{"compound": "InGaZnO4 (amorphous, low density, 5.24 g/cm³)", "system": "O atom (bonded to 2 In and 2 Zn; 2.55 Å from the defect) at interstitial H (charge -1; as H on metal; nearest metals In at 1.8 Å, Zn at 2.0 Å, Zn at 2.4 Å, Zn at 2.5 Å and In at 3.2 Å)", "method": "DFT (r2SCAN)", "remark": "not checked against measurements; a learned potential made the glass; usually not the lowest form at this charge; without the cell's charged background, about 0.2 eV higher per unit of positive charge; with the core hole its sign may differ", "O 1s binding energy shift in the initial-state approximation, relative to the O mean in the pristine film [eV]": -0.08, "defect-induced initial-state shift in the O 1s binding energy of the same atom [eV]": -0.24}